Calculated properties

Antisite Ga on the N sublattice in wurtzite GaN (charge -1, spin 1/2, about Cs symmetry, nucleus: Ga with 3 N at 1.94 to 1.99 Å and 1 Ga at 2.22 Å, 2.22 Å from the atom with the most spin, mean of 2 alike) was studied in PBEsol on HSE06 geometries (remark: the isotropic part lacks core polarization), where its isotropic ⁶⁹Ga hyperfine coupling a equals 190 MHz and its axial ⁶⁹Ga hyperfine coupling b (A∥ = a + 2b) equals 21.6 MHz.